Computed values

When the gas-phase protolysis WH2Cp2 + N2H4 → WH2(NH2NH)Cp + CpH is calculated with transition-state theory with Eckart tunneling on PW6B95-D3(BJ)//ωB97X-D3(BJ) (remark: the same calculation in ωB97M-V missed its lab check on rates), the log₁₀ of the rate coefficient in cm³ molecule⁻¹ s⁻¹ at 100 °C in the high-pressure limit is -36.7, the log₁₀ of the rate coefficient in cm³ molecule⁻¹ s⁻¹ at 200 °C in the high-pressure limit is -32.0, the log₁₀ of the rate coefficient in cm³ molecule⁻¹ s⁻¹ at 300 °C in the high-pressure limit is -28.9 and the log₁₀ of the rate coefficient in cm³ molecule⁻¹ s⁻¹ at 400 °C in the high-pressure limit is -26.7.
When thermal CoAl ALD (starting surface: Al/Co-terminated CoAl(110), precursor order: CoH(PF3)4, AlH3(N(CH3)3)) (doses: 10 Pa for 2 s then 100 Pa for 10 s, with 5 s purges) is calculated with a mean-field microkinetic model on optB88-vdW//rev-vdW-DF2 (worse than guessing on published processes) (remark: this model missed its lab check; growth from the precursor alone may be false; the cycles deposit an excess of the co-reactant's metal, with solid AlN favoured; the co-reactant alone keeps depositing its own metal), the net areal density of Al atoms added per cycle at 300 °C is 5.8e+06 atoms/nm² and the net areal density of Co atoms added per cycle at 300 °C is 0.050 atoms/nm².